Simulation summary

## CaZrSi2O7 (C2)
PBEsol results
computed band gap: 4.82 eV

## AgAlGeSe4 (I-4)
r2SCAN+rVV10 results
energy above competing phases: 41 meV/atom
cohesive energy: 3.61 eV/atom

## Co8Pt (I4/mmm)
r2SCAN+rVV10 results
shear modulus: 106 GPa
Young's modulus: 271 GPa

## Al24AgTi7 (P4/mmm), compare: mixture
RPBE against the same mixture relaxed again results
energy in RPBE above the mixture of its competing phases: 18 meV per atom